First-principles data

Within r²SCAN, monoclinic CdO2Zn (No. 8) is found to have a K_0 of 127 GPa.
Within GGA-PBEsol, Sn3AsTe2 (C2/m) is found to have a mean density of states in a window of roughly ±0.4 eV centred on E_F of 0.435 states/eV per atom, a modulus of rigidity (Hill average) of 21.78 GPa, a Young's modulus (Voigt–Reuss–Hill average) of 57.53 GPa, a VRH Poisson's ratio of 0.320, an isotropic aggregate V_P of 3.496 km/s and a transverse wave speed c_T in a polycrystalline solid of 1.798 km/s.
Carbon substituting for nitrogen in a sheet of AtHfN (on 1 of 8 sublattice sites) was studied in GGA-PBEsol (remark: doubtful), where its vacuum work function equals 5.04 eV.
Within HSE, the (100) facet of tetragonal CuMg4Pt (No. 97) (slab thickness = 12.8 Å) (remark: doubtful) is found to have a mean density of states in a window of roughly ±0.2 eV centred on E_F of 0.273 states/eV per atom.
Within rev-vdW-DF2, a 2D form of orthorhombic tin(II) selenide (No. 62) (thickness of 2 layers) is found to have a cleaving energy of 0.49 J/m^2.
The neutral silver vacancy (14-fold site) in rhombohedral Ag3GeMg4 (No. 166) (32-atom simulation cell, with respect to the elemental phases) was studied in PET-OMAD-S (machine-learned potential), where its ΔE_f equals 0.44 eV.
The (101) facet of tetragonal Ca5GaZn4 (No. 123) (slab thickness = 10.6 Å) was studied in r²SCAN, where its vacuum work function equals 3.09 eV.
The (100) facet of tetragonal CuGa3Gd (No. 107) (slab thickness = 6.1 Å) was studied in GGA-PBEsol, where its nearest-neighbor distance averaged over all atoms equals 2.556 Å, its film thickness (nucleus to nucleus) equals 4.613 Å and its shortest interatomic distance d_min equals 2.354 Å.
Within PET-OMat-S (machine-learned potential), the (110) surface of Ge4C (C2/m) (10.8 Å film) is found to have a surface energy γ of 0.80 J/m^2.
Within GGA-PBEsol, the (100) facet of monoclinic CuFeZr3 (No. 12) (slab thickness = 11.8 Å) is found to have a vacuum work function of 3.00 eV.
The neutral nickel vacancy (site 2 of 3) in orthorhombic Al6Ni5Pt (No. 65) (36-site supercell) was studied in r²SCAN, where its average outward relaxation of the first-neighbor shell around the defect equals -0.053 Å and its greatest distance moved by any host atom equals 0.070 Å.
Ir substituting for Li in ilmenite-type LiNbO3 (R-3) (1 in 8) was studied in GGA-PBEsol, where its substitutional energy equals 6.85 eV.